Calculated properties

## RuAuSb6 [C2/m], (10-1) surface
r2SCAN+rVV10 results
surface energy: 0.82 J/m²

## (11-2)-oriented Cs24Pr7ScO24 surface [Cm, no. 8]
r²SCAN results
remark: perhaps lowered by a distortion
surface energy: 0.23 J/m²

## SrP2 [P21/c], (21-1) surface
r²SCAN results
surface energy: 0.67 J/m²

## LaCoAsH [P4/nmm], (101) surface
r²SCAN results
surface energy: 1.04 J/m²

## (10-2)-oriented Sn3SbSe6 surface [P2_1/m, no. 11]
r2SCAN+rVV10 results
surface energy: 0.26 J/m²

## (321)-oriented SrMg3Zn12S16 surface [I-43m, no. 217]
r²SCAN results
remark: perhaps lowered by a distortion
surface energy: 0.64 J/m²

## (10-11)-oriented BiSc3(BO3)4 surface [R32, no. 155]
r²SCAN results
surface energy: 0.85 J/m²

## (01-15)-oriented Sr5ZrTi4O15 surface [R-3m, no. 166]
r²SCAN results
surface energy: 1.21 J/m²

## (041)-oriented LaPO surface [Cmcm, no. 63]
r²SCAN results
remark: perhaps lowered by a distortion
surface energy: 0.68 J/m²

## (11-1)-oriented Y2Ir2Ge surface [C2/c, no. 15]
r²SCAN results
surface energy: 1.28 J/m²

## (111)-oriented Y2Ir2O7 surface [Fd-3m, no. 227]
r²SCAN results
surface energy: 1.45 J/m²

## (100)-oriented Gd8Ga7BO24 surface [P-1, no. 2]
r²SCAN results
surface energy: 0.94 J/m²

## (112)-oriented MgGa2SiN4 surface [I-42m, no. 121]
r²SCAN results
remark: may be polar
surface energy: 2.77 J/m²

## BiMnO(AsO4) [P-1, no. 2], (1-10) slab
r2SCAN+U results
surface energy: 0.61 J/m²

## (110)-oriented ZnAl2Se2S2 surface [C2, no. 5]
r²SCAN results
remark: may be polar
surface energy: 0.56 J/m²

## (102)-oriented chalcopyrite CuGaTe2 surface
r2SCAN+rVV10 results
surface energy: 0.54 J/m²

## (11-20)-oriented La7Ti8RuSb8O48 surface [P312, no. 149]
r²SCAN results
remark: perhaps lowered by a distortion
surface energy: 1.52 J/m²

## (011)-oriented W2Si surface [Fddd, no. 70]
r²SCAN results
surface energy: 2.75 J/m²

## (10-2)-oriented LiBi3Si2O9 surface [P2_1/c, no. 14]
r²SCAN results
surface energy: 0.50 J/m²

## (-111)-oriented Hf3Ni7 surface [P-1, no. 2], without spin polarization
r²SCAN results
surface energy: 2.38 J/m²

## Zr5Sb3S [P63/mcm], (21-32) surface
GGA-PBEsol results
surface energy: 1.35 J/m²

## (221)-oriented Co5Al3 surface [Cmmm, no. 65]
GGA-PBEsol results
surface energy: 2.35 J/m²

## (001)-oriented Ga2BiAs surface [I-42d, no. 122]
r2SCAN+rVV10 results
surface energy: 0.79 J/m²

## (101)-oriented As4Se3 surface [Pnma, no. 62]
r2SCAN+rVV10 results
surface energy: 0.17 J/m²

## (01-12)-oriented ordered Zr0.375Ti0.625N surface [R-3m, no. 166]
r²SCAN results
surface energy: 1.47 J/m²

## Ba4Ta2O9 [P63/m], (10-10) surface
r²SCAN results
surface energy: 0.86 J/m²

## (170)-oriented LaNiAg surface [Cmcm, no. 63], without spin polarization
r²SCAN results
surface energy: 0.98 J/m²

## (011)-oriented post-perovskite MgGeO3 surface [Cmcm, no. 63]
r2SCAN+rVV10 results
surface energy: 1.49 J/m²

## (001)-oriented MgPdIn3 surface [I4mm, no. 107]
r2SCAN+rVV10 results
surface energy: 0.55 J/m²

## Zr2Mn3Ir [R-3m], (11-26) surface
r²SCAN results
surface energy: 2.22 J/m²

## (010)-oriented Ca5Sb2Te2 surface [Cmce, no. 64]
r2SCAN+rVV10 results
surface energy: 0.70 J/m²

## (10-1)-oriented Sr16CrSi7O32 surface [P1, no. 1]
r²SCAN results
surface energy: 0.95 J/m²